When an O atom (neighbours Ga at 1.83 Å (which has 4 O), Ga at 1.87 Å (5 O), In at 2.06 Å (6 O)) in amorphous indium gallium zinc oxide with an atomic ratio of In:Ga:Zn = 2:3:1 (pristine structure from quench run 3, 1 eV line broadening, absolute energy scale set by the measured peak of ZnO) is calculated with r²SCAN with a full core hole (remark: not checked against measurements; a learned potential made the glass), the peak cross-section of the O K-edge absorption (1st of 4 peaks) is 1.01 Mb, the peak cross-section of the O K-edge absorption (2nd of 4 peaks) is 0.93 Mb, the peak cross-section of the O K-edge absorption (3rd of 4 peaks) is 0.73 Mb and the peak cross-section of the O K-edge absorption (4th of 4 peaks) is 0.39 Mb.

We ran B2GP-PLYP-D3(BJ)//ωB97X-D3(BJ) on the gas-phase ion-pair formation e⁻ + Zr(NHtBu)(OMe)3 → Zr(NHtBu)(OMe)2⁺ (rearranged) + OCH3⁻ + e⁻ (remark: not checked against measurements) and found that its thermochemical threshold energy at 0 K is 8.91 eV.

We ran DFT-HSE06 on the B-B pair (B(C)–B(C)) in cubic diamond (C) (charge -1, spin 1/2, about D3d symmetry, nucleus: C with 4 C at 1.54 Å, 4.95 Å from the atom with the most spin, mean of 6 alike) and found that its isotropic ¹³C hyperfine coupling a is 1.75 MHz, its axial ¹³C hyperfine coupling b (A∥ = a + 2b) is 0.53 MHz, its net spin on the atom (in its Voronoi cell) is 0.003 electrons and its net p spin on the atom (in its PAW sphere) is 0.002 electrons.

We ran r²SCAN+rVV10 on a bilayer of GaSe-type GaInSe2 (Se-In-Ga-Se from the bottom) on GaSe-type GaInSe2 (Se-Ga-In-Se from the bottom) in AbbA AbbA stacking (registry given bottom first, anions in caps) (remark: not checked against measurements) and found that its energy relative to AbbA BccB stacking is 71.39 meV per unit cell and its interlayer spacing between the facing atomic planes is 3.851 Å.

We ran LAK on r²SCAN geometries on an O atom (bonded to 3 In; 3.92 Å from the defect) at interstitial H (charge -1; as H on metal; nearest metals In at 1.8 Å, In at 2.2 Å, In at 2.8 Å, In at 3.0 Å and In at 3.3 Å) in amorphous oxide of In and Zn in the atomic ratio 5:1 (remark: such values missed their lab check; a learned potential made the glass; the structure isn't a minimum in HSE06; usually not the lowest form at this charge) and found that its quadrupole coupling C_Q of ¹⁷O is 2.57 MHz.

When a self-supporting film (orientation (112), thickness 1.75 nm) of NbP (#109) (Nb-terminated upper face, dissimilar lower face, 16 atomic layers) is calculated with PBEsol + non-self-consistent spin-orbit coupling on rescaled r²SCAN geometries (remark: functionals differ widely on its moments), the density of states at the Fermi level is 0.279 states/(eV atom).

We ran r²SCAN ΔSCF on r²SCAN+rVV10 geometries on a C atom (bonded to H, C and 2 Co) of intact adsorbed dicobalt hexacarbonyl tert-butylacetylene on OH-terminated m-HfO2(-111) (terminal OH: 2.3 nm⁻², bridging OH: 2.3 nm⁻²) (θ = 0.76 nm⁻²) (remark: not checked against measurements; less sure, as electrons probably drifted into a level that the hole pulls down) and found that its core-level C 1s binding-energy shift (relative to C bonded to H, C and 2 Co in gaseous CCTBA) is -0.21 eV and its final-state (screening) part of the C 1s shift (relative to C bonded to H, C and 2 Co in gaseous CCTBA) is -0.90 eV.

When the reaction Ca* + PMe3(g) → Ca(PMe3)* at a top Ca atom (originally bonded to 7 F) on (111) surface of CaF2 (1.52 nm^2 surface supercell) is calculated with ωB97M-V//r²SCAN+rVV10 (remark: not checked against measurements), the reaction energy of the ligand's uptake is -0.58 eV.

We ran r²SCAN+rVV10 on (C, O)-codoped wurtzite Al0.67Sc0.33N (4.17% and 4.17% of anion sites, respectively) (cell relaxed to zero stress, single Al32Sc16C2N44O2 SQS, all units switched together via the layered hexagonal phase) and found that its volume per cation site (at the transition state) is 22.00 Å³, its c/a ratio (at the transition state) is 1.276 and its calculated band gap (at the transition state) is 1.54 eV.

When the Al(CH3CH)(C2H5)2···OH complex in the exit channel of the gas-phase abstraction reaction between Al(C2H5)3 and atomic oxygen (triplet spin state) is calculated with ωB97M-V//ωB97X-D3(BJ) (remark: not checked against measurements), the enthalpy at 298 K relative to the separated reactants is -289.6 kJ/mol.

We ran PBEsol (partly with r²SCAN force constants) + T-matrix and Boltzmann transport on interstitial Au in zinc-blende GaAs (F-43m) (charge +1, no free-carrier scattering, 1e20 defects/cm³) (remark: the same calculation in r2SCAN missed its lab check on dopants that give free carriers; the defect's scattering is probably a little low; rough, as an atom is too loosely held to be harmonic) and found that its mean phonon-defect scattering rate from the force-constant change alone (0.5 THz) is 0.070 ns⁻¹, its mean phonon-defect scattering rate from the force-constant change alone (1 THz) is 1.9 ns⁻¹, its mean phonon-defect scattering rate from the force-constant change alone (1.5 THz) is 73 ns⁻¹, its mean phonon-defect scattering rate from the force-constant change alone (2 THz) is 84 ns⁻¹, its mean phonon-defect scattering rate from the force-constant change alone (3 THz) is 77 ns⁻¹ and its mean phonon-defect scattering rate from the force-constant change alone (4 THz) is 120 ns⁻¹.

We ran PBEsol ΔSCF on r²SCAN+rVV10 geometries on a surface Si atom (bonded to 3 Si, and to N of the adsorbate; 0.4 Å below the adsorbate-free surface's top heavy atom) beside reacted SiH2(NEt2)2 (split into C4H12NSi (on Si) and C4H10N (on Si)) on p(2×2) asymmetric-dimer reconstruction of clean Si(100) (θ = 0.42 nm⁻²) (remark: its lab check passed, but had no case like this; other products may be lower) and found that its core-level Si 2p3/2 binding energy (from the vacuum level of the adsorbate-free surface, calibrated to one measured line) is 105.16 eV and its core-level Si 2p3/2 binding-energy shift (relative to the substrate's own line) is 0.82 eV.

We ran LAK on r²SCAN geometries on an O atom (bonded to 2 In and 2 Zn; to 2 In and 1 Zn without the defect; 1.58 Å from the defect) at an O vacancy (charge +2; the missing O was bonded to 2 In and 1 Zn; nearest metals Zn at 1.5 Å, In at 2.1 Å, Zn at 2.7 Å, In at 2.9 Å and Zn at 3.1 Å) in amorphous oxide of In and Zn in the atomic ratio 2:1 (remark: such values missed their lab check; a learned potential made the glass; the sign means little, as η is near 1) and found that its quadrupole coupling C_Q of ¹⁷O is -3.71 MHz.

We ran r²SCAN+rVV10 on the reaction HfI2* + 2 F* → Hf vacancy + HfF2I2(g) at a top Hf atom (originally bonded to 6 F) on HfOF2 in amorphous form (1.39 nm^2 surface supercell) (remark: not checked against measurements; a state may be metastable; one site of one small amorphous model) and found that its desorption energy of the etch product is 2.75 eV.

We ran r²SCAN ΔSCF on r²SCAN+rVV10 geometries on a Si atom (bonded to 2 N and 2 C) of intact adsorbed SiMe2(NMe2)2 on adsorbate-free Al(111) (θ = 0.91 nm⁻²) (remark: its lab check passed, but had no case like this; the hole is probably overscreened in this small cell) and found that its core-level Si 2p3/2 binding energy (from the Fermi level, calibrated to one measured line) is 102.21 eV.

When an ordered alloy with Li on 1 of 16 Ru sites in Ru (P63/mmc) (neutral Ru15Li cell of symmetry P-6m2, in tension along [0001], other stresses relaxed) is calculated with DFT-r2SCAN (remark: run without spin, though a magnetic state lies lower at the highest stress), the true tensile stress (at 15% tensile strain) is 31.1 GPa, the true tensile stress (at 17.5% tensile strain) is 30.6 GPa and the true tensile stress (at 20% tensile strain) is 29.5 GPa.

We ran DFT-r2SCAN on a Ga dangling bond (backed by three As) with Mg in place of the Ga near the interface of Al2O3 on In0.5Ga0.5As(110) (In0.5Ga0.5As side of interface 2, the lower (110) face of In0.5Ga0.5As against Al2O3, 0.8 Å in) (remark: one site in one model; shallow levels aren't counted) and found that its stable charge across the gap of In0.5Ga0.5As is 0.00 e.

When an O vacancy (4.5 Å into the monoclinic HfO2(001) from the electrode's outer plane; nearest its centre are Hf at 2.0 Å, Hf at 2.1 Å and Hf at 2.1 Å) in a stack of m-HfO2(001) with TiN(111) top and bottom electrodes is calculated with PBEsol on r²SCAN geometries (remark: atoms' shifts narrowly missed their lab check; one small model of the interface), the initial-state Hf 4f binding-energy shift caused by the defect (one atom 2.0 Å from the defect's centre) is 0.04 eV, the initial-state Hf 4f binding-energy shift caused by the defect (one atom 2.1 Å from the defect's centre, the lower in value of 2 sorts there) is -0.21 eV, the initial-state Hf 4f binding-energy shift caused by the defect (one atom 2.1 Å from the defect's centre, the higher in value of 2 sorts there) is -0.02 eV, the initial-state O 1s binding-energy shift caused by the defect (one atom 2.4 Å from the defect's centre) is 0.24 eV, the initial-state O 1s binding-energy shift caused by the defect (one atom 2.5 Å from the defect's centre) is 0.15 eV and the initial-state O 1s binding-energy shift caused by the defect (mean over 2 atoms 2.8 Å from the defect's centre) is 0.08 eV.

When the reaction S-S + NH3 → S-NH2 + H-S of one molecule with one S-S bond in amorphous GeS2 network (avg. over 3 typical bond sites) is calculated with PBE0-D3(BJ) on r²SCAN+rVV10 geometries (remark: barely checked against measurements; a learned potential made the glass; probably about 0.2 eV too low, to judge by coupled cluster on molecules; many such bonds gave no path; at some sites it includes a lasting rearrangement of the glass), the transition-state energy (relative to the free gas and the empty glass) is 1.85 eV.

We ran r²SCAN ΔSCF on r²SCAN+rVV10 geometries on a Ti atom (in C4H11O3Ti; bonded to 3 O, and to 2 O of the surface) of the adsorbed product of the step O-Ti(OEt)3* + H2O → O-Ti(OH)(OEt)2* + EtOH (earlier: Ti(OEt)4 monomer binds at O-H and loses OEt as EtOH) on hydroxylated anatase TiO2(001), with 4.7 terminal OH per nm² (coverage 0.78 per nm²) (remark: its lab check passed, but had no case like this; the real surface's full reconstruction is left out; its calibration, in a metal, may not carry over; the product may have lower forms; less sure for a transition metal in a compound) and found that its core-level Ti 2p3/2 binding energy (from the vacuum level of the adsorbate-free surface, calibrated to one measured line) is 462.83 eV.

When the gas-phase dissociative electron attachment e⁻ + SbCl2(OiPr) → SbCl2 + OiPr⁻ is calculated with CCSD(T)//ωB97X-D3(BJ) (remark: not checked against measurements), the thermochemical threshold energy at 0 K is 1.51 eV.

We ran DD-PBE0 on HSE06 geometries on Na on Mg's site next to Ti on Mg's site in MgO (Fm-3m) (charge 0, spin 1/2, about Cs symmetry, nucleus: O with 5 Mg at 2.11 to 2.13 Å and 1 Ti at 2.12 Å, 2.12 Å from the atom with the most spin) and found that its isotropic ¹⁷O hyperfine coupling a is 0.77 MHz, its axial ¹⁷O hyperfine coupling b (A∥ = a + 2b) is -3.20 MHz, its quadrupole coupling eQVzz/h of ¹⁷O is -0.70 MHz and its net spin on the atom (in its Voronoi cell) is 0.022 electrons.

When a C atom (in C2H5OSb; bonded to 3 H and C) of the adsorbed product of the step O-H* + O-Sb(OEt)2* → (O)2Sb(OEt)* + EtOH (earlier: Sb(OEt)3 binds at O-H and loses OEt as EtOH) on amorphous SiO2 with 4.1 OH per nm² (coverage 0.69 per nm²) is calculated with r²SCAN ΔSCF on r²SCAN+rVV10 geometries (remark: not checked against measurements; one small patch, and a learned potential made the glass; the surface is metastable, as it has a lower form; the product may have lower forms; less sure, as electrons probably drifted into a level that the hole pulls down), the core-level C 1s binding-energy shift (relative to C bonded to 3 H and C in gaseous Sb(OEt)3) is -0.19 eV and the final-state (screening) part of the C 1s shift (relative to C bonded to 3 H and C in gaseous Sb(OEt)3) is -0.45 eV.

We ran ωB97M-V/SMD//B3LYP-D4 with no outer waters on aqueous [Sn(C3H2O4)2(H2O)2] (octahedral, singlet, ligand bound by 4 carboxyl O; ligand, in any protonation state: malonate) and found that its intrinsic atomic orbital charge on Sn is 2.01 e, its mean intrinsic atomic orbital charge per malonate ligand is -1.24 e, its mean intrinsic atomic orbital charge per water ligand is 0.24 e and its intrinsic atomic orbital charge on the most positive H is 0.461 e.

We ran rev-vdW-DF2 on adsorbed Si3H8 → adsorbed SiH3SiH2SiH2 + adsorbed H on Co/Si-terminated CoSi(100) bearing 2.6 acac ligands per nm² (1.56 nm² cell, acac: acetylacetonate) (remark: not checked against measurements; an adsorbate has partly split; it may split as it lands) and found that its reaction energy (each species adsorbed separately) is -0.03 eV.

When the W primary knock-on atom (PKA) in WSe2 (2H polytype, 6-fold Se-coordinated, 150-atom supercell at 0 K, r2SCAN+rVV10 lattice constants, recoil ~3° off a bond axis, pointing away from that neighbour, 42° from the nearest bond direction, 47° from the c axis, impact parameter 1.4 Å to the Se atom 3.9 Å ahead, single trajectory at a 24.8 eV recoil) is calculated with r²SCAN molecular dynamics, the number of vacant Se sites left is 0.00, the number of vacant W sites left is 1, the number of atoms left out of place (interstitial, shifted or on another element's site) is 1, the number of atoms that took a like atom's site is 0.00 and the final distance of the struck atom from its site is 3.4 Å.

When H diffusion along the Σ3 (111)[1-10] symmetric tilt grain boundary in fcc Cu is calculated with DFT-r2SCAN (remark: this method missed its lab check), the migration barrier of the interstitial H (along [1-10]) is 0.36 eV and the migration barrier of the interstitial H (along [11-2]) is 0.36 eV.

When the Mg-Sc pair (Mg(Si)–Sc(Si)) in 4H-SiC (#186) (4H polytype, Si(h) and Si(k) sites, q = 0, S = 3/2, symmetry ~Cs) is calculated with r²SCAN on HSE06 geometries (remark: the ground state is unsure), the net spin on all the C atoms is 2.75 electrons, the net spin on all the Mg atoms is 0.12 electrons, the net spin on all the Sc atoms is 0.07 electrons and the net spin on all the Si atoms is 0.06 electrons.

We ran rev-vdW-DF2 on SiHCl3* → SiCl3* + H* over Si-terminated CoSi2(111) in the presence of 0.7 iPr-DAD per nm² (1.49 nm² cell, iPr-dad: 1,4-diisopropyl-1,4-diazabutadiene) (remark: DFT didn't follow the whole path) and found that its Si-H distance in the transition state (breaking bond) is 1.56 Å, its magnitude of the transition state's imaginary frequency (rigid slab) is 98 cm-1, its net Bader charge on the adsorbate in the transition state is -0.11 e and its zero-point correction to the forward barrier is -0.06 eV.

We ran r²SCAN on r²SCAN+rVV10 geometries on reacted BCl3 (split into BCl2 (on Ge) and Cl (on Si)) on bare Si0.5Ge0.5(100), with buckled dimers (p(2×2)) (coverage 0.82 per nm²) (remark: one random arrangement of the alloy; other products may be lower) and found that its shift of the vacuum level by the adsorbate (relative to the adsorbate-free surface) is 0.12 eV.

We ran LAK on r²SCAN geometries on an O atom (bonded to 1 In, 1 Ga and 2 Zn; 2.79 Å from the defect) at an O vacancy holding one H (charge -1; as H on metal; the missing O was bonded to 2 Ga and 2 Zn; nearest metals Ga at 1.6 Å, Zn at 1.7 Å, Zn at 2.0 Å, Ga at 2.5 Å and Zn at 3.4 Å) in amorphous InGaZnO4 (cooled at 3 K/ps) (remark: such values missed their lab check; a learned potential made the glass; it may ionize in a larger cell; metals trap two of the electrons, and in HSE06 such forms are almost never as stable as charge +1; the sign means little, as η is near 1) and found that its quadrupole coupling C_Q of ¹⁷O is 2.32 MHz.

We ran DFT-HSE06 on the Nb-vacancy pair (Nb(Zr)–Vac(O)) in monoclinic ZrO2 (#14) (most stable geometry for each charge state) (remark: the supercell may bias an open shell's anisotropy; its two charges lie on unlike sites or axes; not checked against measurements) and found that its transition level above the valence band top at a hydrostatic volume change of -1.5% (+1/0) is 3.973 eV, its transition level above the valence band top at a hydrostatic volume change of +1.5% (+1/0) is 3.895 eV, its transition level above the valence band top at -2% biaxial strain in the (001) plane (+1/0) is 4.085 eV, its transition level above the valence band top at +2% biaxial strain in the (001) plane (+1/0) is 3.810 eV, its transition level above the valence band top at -1% strain under uniaxial stress along [100] (+1/0) is 3.974 eV and its transition level above the valence band top at +1% strain under uniaxial stress along [100] (+1/0) is 3.885 eV.